DFT results

We ran r2SCAN meta-GGA on Sc4PtZnGa2 in #166 and found that its mean Bader basin volume V_Bader of Sc is 11.5 Å^3, its mean Bader basin volume V_Bader of Pt is 29.4 Å^3, its mean Bader basin volume V_Bader of Zn is 22.3 Å^3 and its mean Bader basin volume V_Bader of Ga is 24.6 Å^3.
When BaCuAl in Pnma is calculated with r2SCAN meta-GGA, the mean Bader basin volume V_Bader of Ba is 26.7 Å^3, the mean Bader basin volume V_Bader of Cu is 24.5 Å^3 and the mean Bader basin volume V_Bader of Al is 21.7 Å^3.
When Ti4W2C3As3 in C2/c is calculated with r2SCAN meta-GGA, the mean Bader basin volume V_Bader of Ti is 8.8 Å^3, the mean Bader basin volume V_Bader of W is 13.4 Å^3, the mean Bader basin volume V_Bader of C is 12.1 Å^3 and the mean Bader basin volume V_Bader of As is 20.0 Å^3.
We ran r2SCAN meta-GGA on Ca2Pt2Cu in #71 and found that its mean Bader basin volume V_Bader of Ca is 13.6 Å^3, its mean Bader basin volume V_Bader of Pt is 28.0 Å^3 and its mean Bader basin volume V_Bader of Cu is 18.2 Å^3.
We ran r2SCAN meta-GGA on La5Ru2 in C2/c and found that its mean Bader basin volume V_Bader of La is 29.3 Å^3 and its mean Bader basin volume V_Bader of Ru is 32.2 Å^3.
When Ag2SbBS4 in Pmn21 is calculated with r2SCAN meta-GGA, the mean Bader basin volume V_Bader of Ag is 20.6 Å^3, the mean Bader basin volume V_Bader of Sb is 23.7 Å^3, the mean Bader basin volume V_Bader of B is 3.9 Å^3 and the mean Bader basin volume V_Bader of S is 23.8 Å^3.
We ran r2SCAN meta-GGA on Rh2CrGe in Fm-3m and found that its mean Bader basin volume V_Bader of Rh is 16.1 Å^3, its mean Bader basin volume V_Bader of Cr is 9.8 Å^3 and its mean Bader basin volume V_Bader of Ge is 13.0 Å^3.
We ran r2SCAN+U on YCrWO6 in #163 and found that its mean Bader basin volume V_Bader of Y is 12.8 Å^3, its mean Bader basin volume V_Bader of Cr is 7.6 Å^3, its mean Bader basin volume V_Bader of W is 8.4 Å^3 and its mean Bader basin volume V_Bader of O is 13.4 Å^3.
We ran r2SCAN meta-GGA on BaCaLa2Rh in #123 and found that its mean Bader basin volume V_Bader of Ba is 42.3 Å^3, its mean Bader basin volume V_Bader of Ca is 20.0 Å^3, its mean Bader basin volume V_Bader of La is 43.0 Å^3 and its mean Bader basin volume V_Bader of Rh is 44.7 Å^3.
When Y6PdGe2 in #189 is calculated with r2SCAN meta-GGA, the mean Bader basin volume V_Bader of Y is 19.8 Å^3, the mean Bader basin volume V_Bader of Pd is 38.6 Å^3 and the mean Bader basin volume V_Bader of Ge is 37.5 Å^3.
We ran r2SCAN+U+rVV10 on CuFeI4 in I-4 and found that its mean Bader basin volume V_Bader of Cu is 16.2 Å^3, its mean Bader basin volume V_Bader of Fe is 14.4 Å^3 and its mean Bader basin volume V_Bader of I is 44.8 Å^3.
We ran r2SCAN meta-GGA on Sc4Au3Sn in #166 and found that its mean Bader basin volume V_Bader of Sc is 11.5 Å^3, its mean Bader basin volume V_Bader of Au is 28.0 Å^3 and its mean Bader basin volume V_Bader of Sn is 33.1 Å^3.